| formula | symmetry | system | method | remark | result |
|---|---|---|---|---|---|
| B3 aluminium arsenide | - | Br at an interstitial site (Br_i), most stable configuration on the diffusion path | PBEsol | not checked against measurements | lowest principal value of the elastic dipole (positive if it expands the crystal) (charge +1, Fermi level at the valence band top) 5.8 eV; middle principal value of the elastic dipole (positive if it expands the crystal) (charge +1, Fermi level at the valence band top) 7.0 eV; highest principal value of the elastic dipole (positive if it expands the crystal) (charge +1, Fermi level at the valence band top) 20.7 eV |
| Si2N2O | Cmc21 | Al on Si's site next to interstitial H, in its lowest form at each charge | DD-r2SCAN | the supercell may bias an open shell's anisotropy; not checked against measurements | lowest principal value of the elastic dipole (positive if it expands the crystal) (charge +1, Fermi level at the valence band top) 0.4 eV; middle principal value of the elastic dipole (positive if it expands the crystal) (charge +1, Fermi level at the valence band top) 1.4 eV; highest principal value of the elastic dipole (positive if it expands the crystal) (charge +1, Fermi level at the valence band top) 4.1 eV |
| diamond cubic elemental silicon | #227 | complex formed by Se on a lattice site and Ni at an interstitial site (Se_Si–Ni_i), most stable geometry for each charge state | DD-r2SCAN | - | lowest principal value of the elastic dipole (positive if it expands the crystal) (charge +1, Fermi level at the valence band top) 3.4 eV; middle principal value of the elastic dipole (positive if it expands the crystal) (charge +1, Fermi level at the valence band top) 6.3 eV; highest principal value of the elastic dipole (positive if it expands the crystal) (charge +1, Fermi level at the valence band top) 9.0 eV |
| argutite (germanium oxide) | - | Sc incorporated on the Ge sublattice (Sc_Ge), most stable geometry for each charge state | r²SCAN | not checked against measurements | lowest principal value of the elastic dipole (positive if it expands the crystal) (charge -1, Fermi level at the valence band top) 8.1 eV; middle principal value of the elastic dipole (positive if it expands the crystal) (charge -1, Fermi level at the valence band top) 17.5 eV; highest principal value of the elastic dipole (positive if it expands the crystal) (charge -1, Fermi level at the valence band top) 18.0 eV |
| wurtzite gallium(III) nitride | #186 | complex formed by F incorporated on the N sublattice and Mg incorporated on the Ga sublattice (F_N–Mg_Ga), most stable geometry for each charge state | r²SCAN | not checked against measurements | lowest principal value of the elastic dipole (positive if it expands the crystal) (charge +1, Fermi level at the valence band top) 6.3 eV; middle principal value of the elastic dipole (positive if it expands the crystal) (charge +1, Fermi level at the valence band top) 9.7 eV; highest principal value of the elastic dipole (positive if it expands the crystal) (charge +1, Fermi level at the valence band top) 10.9 eV |
| 4H-carborundum | - | complex formed by Sc incorporated on the Si sublattice and F at an interstitial site (Sc_Si–F_i), most stable geometry for each charge state | HSE06 | not checked against measurements | lowest principal value of the elastic dipole (positive if it expands the crystal) (charge -2, Fermi level at the valence band top) 21.9 eV; middle principal value of the elastic dipole (positive if it expands the crystal) (charge -2, Fermi level at the valence band top) 25.6 eV; highest principal value of the elastic dipole (positive if it expands the crystal) (charge -2, Fermi level at the valence band top) 30.1 eV |
| zinc-blende CdTe | F-43m | vacancy of Cd next to a vacancy of Te, in its lowest form at each charge | DD-r2SCAN | not checked against measurements | lowest principal value of the elastic dipole (positive if it expands the crystal) (charge +2, Fermi level at the valence band top) 4.0 eV; middle principal value of the elastic dipole (positive if it expands the crystal) (charge +2, Fermi level at the valence band top) 6.5 eV; highest principal value of the elastic dipole (positive if it expands the crystal) (charge +2, Fermi level at the valence band top) 9.6 eV |
| theta-aluminium oxide | - | complex formed by Mg incorporated on the Al sublattice and N incorporated on the O sublattice (Mg_Al–N_O), most stable geometry for each charge state | HSE06 | the supercell may bias an open shell's anisotropy; not checked against measurements | lowest principal value of the elastic dipole (positive if it expands the crystal) (charge +1, Fermi level at the valence band top) 1.9 eV; middle principal value of the elastic dipole (positive if it expands the crystal) (charge +1, Fermi level at the valence band top) 16.3 eV; highest principal value of the elastic dipole (positive if it expands the crystal) (charge +1, Fermi level at the valence band top) 17.5 eV |
| rhombohedral lanthanum aluminum oxide | - | Mn incorporated on the Al sublattice (Mn_Al), most stable geometry for each charge state | DD-r2SCAN | rough, as the host's stress is far from linear; the supercell may bias an open shell's anisotropy; not checked against measurements | lowest principal value of the elastic dipole (positive if it expands the crystal) (charge 0) 5.3 eV; middle principal value of the elastic dipole (positive if it expands the crystal) (charge 0) 7.9 eV; highest principal value of the elastic dipole (positive if it expands the crystal) (charge 0) 11.3 eV |
| hafnon (hafnium orthosilicate) | - | complex formed by Si on the Hf site and Ti incorporated on the Hf sublattice (Si_Hf–Ti_Hf), most stable geometry for each charge state | DD-r2SCAN | not checked against measurements | lowest principal value of the elastic dipole (positive if it expands the crystal) (charge 0) -32.2 eV; middle principal value of the elastic dipole (positive if it expands the crystal) (charge 0) -26.2 eV; highest principal value of the elastic dipole (positive if it expands the crystal) (charge 0) -5.7 eV |
| cubic calcium difluoride | - | Cl at an interstitial site (Cl_i), most stable configuration on the diffusion path | HSE06 | not checked against measurements | lowest principal value of the elastic dipole (positive if it expands the crystal) (charge +1, Fermi level at the valence band top) 7.5 eV; middle principal value of the elastic dipole (positive if it expands the crystal) (charge +1, Fermi level at the valence band top) 16.4 eV; highest principal value of the elastic dipole (positive if it expands the crystal) (charge +1, Fermi level at the valence band top) 19.5 eV |
| zinc-blende SiGe | - | Nb incorporated on the Si sublattice (Nb_Si), ordered alloy, lowest-energy configuration for each charge state | DD-r2SCAN | not checked against measurements | lowest principal value of the elastic dipole (positive if it expands the crystal) (charge 0) 5.1 eV; middle principal value of the elastic dipole (positive if it expands the crystal) (charge 0) 5.1 eV; highest principal value of the elastic dipole (positive if it expands the crystal) (charge 0) 7.7 eV |
| zirconium orthosilicate | #141 | complex formed by La incorporated on the Zr sublattice and Y incorporated on the Zr sublattice (La_Zr–Y_Zr), most stable geometry for each charge state | HSEsol | the supercell may bias an open shell's anisotropy; not checked against measurements | lowest principal value of the elastic dipole (positive if it expands the crystal) (charge 0) 33.5 eV; middle principal value of the elastic dipole (positive if it expands the crystal) (charge 0) 35.1 eV; highest principal value of the elastic dipole (positive if it expands the crystal) (charge 0) 46.0 eV |
| α-quartz silicon dioxide | #154 | complex formed by Hf incorporated on the Si sublattice and Hf incorporated on the Si sublattice (Hf_Si–Hf_Si), most stable geometry for each charge state | DD-r2SCAN | the supercell may bias an open shell's anisotropy; depends on the cell's size; not checked against measurements | lowest principal value of the elastic dipole (positive if it expands the crystal) (charge +1, Fermi level at the valence band top) -4.0 eV; middle principal value of the elastic dipole (positive if it expands the crystal) (charge +1, Fermi level at the valence band top) 2.8 eV; highest principal value of the elastic dipole (positive if it expands the crystal) (charge +1, Fermi level at the valence band top) 14.1 eV |
| cubic gallium(III) arsenide | - | complex formed by Zn incorporated on the Ga sublattice and an As-site vacancy (Zn_Ga–V_As), most stable geometry for each charge state | HSE06 | - | lowest principal value of the elastic dipole (positive if it expands the crystal) (charge +2, Fermi level at the valence band top) 7.5 eV; middle principal value of the elastic dipole (positive if it expands the crystal) (charge +2, Fermi level at the valence band top) 10.5 eV; highest principal value of the elastic dipole (positive if it expands the crystal) (charge +2, Fermi level at the valence band top) 10.5 eV |
| monoclinic zirconium oxide | - | complex formed by N incorporated on the O sublattice and Y incorporated on the Zr sublattice (N_O–Y_Zr), most stable geometry for each charge state | HSE06 | the supercell may bias an open shell's anisotropy; not checked against measurements | lowest principal value of the elastic dipole (positive if it expands the crystal) (charge +3, Fermi level at the valence band top) 10.6 eV; middle principal value of the elastic dipole (positive if it expands the crystal) (charge +3, Fermi level at the valence band top) 12.4 eV; highest principal value of the elastic dipole (positive if it expands the crystal) (charge +3, Fermi level at the valence band top) 22.6 eV |
| 2H-aluminium nitride | - | complex formed by Ge incorporated on the Al sublattice and Li incorporated on the Al sublattice (Ge_Al–Li_Al), most stable geometry for each charge state | r²SCAN | not checked against measurements | lowest principal value of the elastic dipole (positive if it expands the crystal) (charge -1, Fermi level at the valence band top) -2.4 eV; middle principal value of the elastic dipole (positive if it expands the crystal) (charge -1, Fermi level at the valence band top) 8.2 eV; highest principal value of the elastic dipole (positive if it expands the crystal) (charge -1, Fermi level at the valence band top) 8.5 eV |
| monoclinic hafnium dioxide | - | complex formed by Y incorporated on the Hf sublattice and an O-site vacancy (Y_Hf–V_O), most stable geometry for each charge state | HSE06 | not checked against measurements | lowest principal value of the elastic dipole (positive if it expands the crystal) (charge +1, Fermi level at the valence band top) 4.5 eV; middle principal value of the elastic dipole (positive if it expands the crystal) (charge +1, Fermi level at the valence band top) 8.1 eV; highest principal value of the elastic dipole (positive if it expands the crystal) (charge +1, Fermi level at the valence band top) 8.3 eV |
| HfZrO4 | Pc | Sc on Hf's site next to Y on Hf's site, an ordered alloy, in its lowest form at each charge | DD-r2SCAN | not checked against measurements | lowest principal value of the elastic dipole (positive if it expands the crystal) (charge 0) 9.8 eV; middle principal value of the elastic dipole (positive if it expands the crystal) (charge 0) 18.0 eV; highest principal value of the elastic dipole (positive if it expands the crystal) (charge 0) 24.8 eV |
| cubic Y2O3 | Ia-3 | interstitial Cl, in the lowest form on its migration path | HSE06 | a rival form or path lies close; not checked against measurements | lowest principal value of the elastic dipole (positive if it expands the crystal) (charge +1, Fermi level at the valence band top) 14.3 eV; middle principal value of the elastic dipole (positive if it expands the crystal) (charge +1, Fermi level at the valence band top) 18.5 eV; highest principal value of the elastic dipole (positive if it expands the crystal) (charge +1, Fermi level at the valence band top) 21.7 eV |
| β-Ga2O3 | C2/m | Mg on Ga's site next to Zn on Ga's site, in its lowest form at each charge | HSE06 | the spin is unsure; the supercell may bias an open shell's anisotropy; not checked against measurements | lowest principal value of the elastic dipole (positive if it expands the crystal) (charge 0) 3.6 eV; middle principal value of the elastic dipole (positive if it expands the crystal) (charge 0) 9.5 eV; highest principal value of the elastic dipole (positive if it expands the crystal) (charge 0) 13.2 eV |
| hexagonal lanthanum(III) oxide | #164 | complex formed by Ge incorporated on the La sublattice and Ge incorporated on the La sublattice (Ge_La–Ge_La), most stable geometry for each charge state | HSE06 | the pair may not be bound; not checked against measurements | lowest principal value of the elastic dipole (positive if it expands the crystal) (charge +2, Fermi level at the valence band top) -23.5 eV; middle principal value of the elastic dipole (positive if it expands the crystal) (charge +2, Fermi level at the valence band top) -2.3 eV; highest principal value of the elastic dipole (positive if it expands the crystal) (charge +2, Fermi level at the valence band top) 6.6 eV |
| c-boron nitride | - | complex formed by Be incorporated on the B sublattice and a N-site vacancy (Be_B–V_N), most stable geometry for each charge state | HSE06 | not checked against measurements | lowest principal value of the elastic dipole (positive if it expands the crystal) (charge +2, Fermi level at the valence band top) 7.8 eV; middle principal value of the elastic dipole (positive if it expands the crystal) (charge +2, Fermi level at the valence band top) 19.2 eV; highest principal value of the elastic dipole (positive if it expands the crystal) (charge +2, Fermi level at the valence band top) 19.2 eV |
| anatase TiO2 | I41/amd | interstitial Ru, in the lowest form on its migration path | PBEsol | not checked against measurements | lowest principal value of the elastic dipole (positive if it expands the crystal) (charge +2, Fermi level at the valence band top) 8.2 eV; middle principal value of the elastic dipole (positive if it expands the crystal) (charge +2, Fermi level at the valence band top) 14.8 eV; highest principal value of the elastic dipole (positive if it expands the crystal) (charge +2, Fermi level at the valence band top) 15.7 eV |
| CuAu-I ordered InGaAs2 | P-4m2 | S on As's site, an ordered alloy, in its lowest form at each charge | r²SCAN | not checked against measurements | lowest principal value of the elastic dipole (positive if it expands the crystal) (charge +1, Fermi level at the valence band top) -2.4 eV; middle principal value of the elastic dipole (positive if it expands the crystal) (charge +1, Fermi level at the valence band top) -0.3 eV; highest principal value of the elastic dipole (positive if it expands the crystal) (charge +1, Fermi level at the valence band top) 0.8 eV |
| cassiterite (stannic oxide) | - | complex formed by Hf incorporated on the Sn sublattice and a Sn-site vacancy (Hf_Sn–V_Sn), most stable configuration on the diffusion path | HSE06 | depends on the cell's size; not checked against measurements | lowest principal value of the elastic dipole (positive if it expands the crystal) (charge -4, Fermi level at the valence band top) 15.4 eV; middle principal value of the elastic dipole (positive if it expands the crystal) (charge -4, Fermi level at the valence band top) 19.1 eV; highest principal value of the elastic dipole (positive if it expands the crystal) (charge -4, Fermi level at the valence band top) 19.9 eV |
| magnesia | #225 | complex formed by Al incorporated on the Mg sublattice and N incorporated on the O sublattice (Al_Mg–N_O), most stable geometry for each charge state | DD-r2SCAN | the pair may not be bound; the supercell may bias an open shell's anisotropy; not checked against measurements | lowest principal value of the elastic dipole (positive if it expands the crystal) (charge +2, Fermi level at the valence band top) 2.0 eV; middle principal value of the elastic dipole (positive if it expands the crystal) (charge +2, Fermi level at the valence band top) 3.8 eV; highest principal value of the elastic dipole (positive if it expands the crystal) (charge +2, Fermi level at the valence band top) 3.8 eV |